The (11-20) surface plane of CsRhSe2 in P-3m1 (slab thickness = 9.7 Å) was studied in rev-vdW-DF2, where its ionisation energy equals 3.15 eV.

Within DFT-PBEsol, the (100) surface plane of MgCdZnTe3 in Imm2 (slab thickness = 8.9 Å) is found to have an ionisation energy of 5.41 eV.

The (100) surface plane of RbLi2F3 in Immm (slab thickness = 5.8 Å) was studied in DFT-r2SCAN, where its ionisation energy equals 7.10 eV.

Within HISS, Br substituting for F in a sheet of CuF3 (1 in 24) (remark: doubtful) is found to have an ionisation energy of 11.09 eV.

Within DFT-HSE06, the (100) surface plane of MgAg2GeS4 in I-4 (slab thickness = 8.5 Å) is found to have an ionisation energy of 6.70 eV.

The (100) surface plane of NaLiSeO4 in I-4 (slab thickness = 13.2 Å) was studied in DFT-r2SCAN, where its ionisation energy equals 7.86 eV.

A two-dimensional crystal of InGa3Se4 in P2/m (2L) was studied in r²SCAN-L, where its ionisation energy equals 5.61 eV.

A two-dimensional crystal of In5Ga3Te2Se6 in Cm (2L) was studied in r²SCAN+D3(BJ) (remark: doubtful), where its ionisation energy equals 5.69 eV.